First-principles data

compound & case & functional & remark & result \\
\hline
fluorine-passivated α-Al2O3(0001) with 10.2 fluorine atoms per nm² & ligand transfer F* + AlCl(CH3)2 → CH3* + AlFCl(CH3), which hands CH3 to a top Al atom (originally bonded to 2 O and 2 F; already with 1 CH3 in place of as many F), 1.37 nm² surface cell & r2SCAN+rVV10 & the starting surface has a lower form & change in zero-point energy on adsorption, before reaction 0.05 eV \\
clean InAs(110) & reaction Si2Cl6 → SiCl3* + SiCl3* (dissociative adsorption; SiCl3 = trichlorosilyl), 1.57 nm² surface cell & r2SCAN+rVV10 & - & zero-point vibrational contribution to ΔE_ads in the pre-reaction state 0.00 eV; ZPE contribution to the overall reaction energy, from the separated reactants to the product 0.00 eV \\
clean (10-10) face of AlN & reaction In(CH3)3(g) → In(CH3)2* + CH3* (dissociative adsorption; In(CH3)2 goes to the N atom and CH3 to the Al atom) at two top atoms that face each other across a trough (bare Al and bare N), 1.23 nm² surface cell & r2SCAN+rVV10 & - & zero-point vibrational contribution to ΔE_ads in the pre-reaction state 0.00 eV; ZPE contribution to the overall reaction energy, from the separated reactants to the product -0.01 eV \\
non-crystalline HfO2 bearing 6.7 surface OH groups per nm² & reaction O-H* + HfCp(NMe2)3 → O-Hf(C5H5)(NMe2)2* + HNMe2 (first ligand exchange), 1.19 nm² supercell & r2SCAN+rVV10 & includes a rearrangement of the surface; one patch of a glass that a learned potential made & ΔZPE_ads (pre-reaction state) 0.10 eV \\
alpha-cristobalite SiO2 (101) surface, single silanol coverage 4.9 /nm² & reaction O-MoCl4* + H2O2 → O-MoCl3(OOH)* + HCl (co-reactant's ligand exchange; following O-H* + MoCl5 → O-MoCl4* + HCl; the grafted Mo is bonded to one O of the surface), 1.63 nm² surface cell & r2SCAN+rVV10 & - & zero-point vibrational contribution to ΔE_ads in the pre-reaction state 0.10 eV \\
β-Si3N4(0001) bearing 6.0 NH2 groups and 6.0 NH groups per nm² & reaction N-SiH2(NHtBu)* + NH2 → N-SiH2(NH2)* + NHtBu (ligand's substitution by a radical; following N-H* + SiH2(NHtBu)2 → N-SiH2(NHtBu)* + tBuNH2; the grafted Si is bonded to one NH of the surface), 1.50 nm² surface cell & r2SCAN+rVV10 & the surface has already gained unpaired spins & zero-point vibrational contribution to ΔE_ads in the pre-reaction state 0.11 eV \\
otherwise H-covered (000-1) surface of 4H-SiC & reaction GeH4(g) → GeH3* + H* (dissociative adsorption) at two neighbouring top atoms (bare C and bare C), 0.98 nm² surface cell & r2SCAN+rVV10 & - & zero-point vibrational contribution to ΔE_ads in the pre-reaction state 0.02 eV; ZPE contribution to the overall reaction energy, from the separated reactants to the product 0.16 eV \\
InF3(01-12) & ligand transfer F* + AlCl(CH3)2 → CH3* + AlFCl(CH3), which hands CH3 to a top In atom (originally bonded to 6 F; already with 2 CH3 in place of as many F), 1.17 nm² cell & r2SCAN+rVV10 & - & change in zero-point energy on adsorption, before reaction 0.05 eV \\
germanium (100)-(2×1) with a single chlorine on each dimer atom & etch step (*Ge)2(*GeCl)GeCl + Cl2(g) → (*Ge)(*GeCl)GeCl2 + *GeCl (Cl2 breaking the Ge-Ge back bond), 1.28 nm² surface cell & r2SCAN+rVV10 & - & change in zero-point energy on adsorption, before reaction 0.01 eV; ZPE(product) − ZPE(separated reactants) 0.03 eV \\
silicon (100) surface in the 2×1 reconstruction with one chlorine atom at each end of every dimer & etch step (*Si)2(*SiCl)SiCl + Cl2(g) → (*Si)2SiCl2 + *SiCl2 (Cl2 breaking the Si-Si dimer bond; biaxially strained by -2%), 1.14 nm² surface cell & r2SCAN+rVV10 & - & vibrational zero-point correction to ΔE_ads of the unreacted molecule 0.01 eV; ZPE(product) − ZPE(separated reactants) 0.05 eV \\
clean (0001) surface of ruthenium & etch step CHF3(g) → CHF2 (on 2 Ru) + F (on 1 Ru) (CHF3 breaking its C-F bond), 1.01 nm² surface cell & r2SCAN+rVV10 & - & change in zero-point energy on adsorption, before reaction 0.01 eV; ZPE(product) − ZPE(separated reactants) -0.07 eV \\
Pt(111), with a quarter layer of O in fcc hollows (2×2) & etch step *Pt + *OH + HBr(g) → *Pt-Br + H2O(g) (HBr turning OH into H2O; once the site has reacted with 1 HBr), 1.07 nm² cell & r2SCAN+rVV10 & its electronic state is in doubt & change in zero-point energy on adsorption, before reaction 0.04 eV; zero-point correction to ΔE_r, non-interacting reactants to non-interacting products 0.06 eV \\
Si0.5Ge0.5(100) with Si–OH and Ge–H on every dimer, alternating between the two sides of the row & etch step (*Ge)(*GeH)(*Si)Si(OH) + HCl(g) → (*GeH)(*Si)SiCl(OH) + *GeH (HCl breaking the Si-Ge back bond), Si site, nearest neighbors before the step: O 1.66 Å, Si 2.36 Å, Ge 2.39 Å, Ge 2.47 Å, bond broken: 2.39 Å, cell area: 1.22 nm² & r2SCAN+rVV10 & one random arrangement of the alloy & vibrational zero-point correction to ΔE_ads of the unreacted molecule 0.06 eV; ZPE(product) − ZPE(separated reactants) 0.06 eV \\
clean (110) surface of GaAs strained in-plane by −3.0% & reaction Ga(CH3)3(g) → Ga(CH3)2* + CH3* (dissociative adsorption; Ga(CH3)2 goes to the As atom and CH3 to the Ga atom) at two bonded surface atoms (bare Ga and bare As), 1.27 nm² surface cell & r2SCAN+rVV10 & - & zero-point vibrational contribution to ΔE_ads in the pre-reaction state 0.05 eV; ZPE contribution to the overall reaction energy, from the separated reactants to the product 0.06 eV \\
θ-TaN(0001) with Ta termination, bare & etch step HF(g) → F (on 3 Ta) + H (on 3 Ta) (HF breaking its H-F bond), 0.89 nm² surface cell & r2SCAN+rVV10 & its electronic state is in doubt; the surface is metastable, as it has a lower form & change in zero-point energy on adsorption, before reaction 0 eV; ZPE(product) − ZPE(separated reactants) 0.00 eV \\
pristine Rh(111) surface & reaction RuCp2 → Ru(C5H5)* + C5H5* (dissociative adsorption), 0.99 nm² surface cell & r2SCAN+rVV10 & r2SCAN+rVV10's magnetism here may be an artefact & zero-point vibrational contribution to ΔE_ads in the pre-reaction state -0.07 eV \\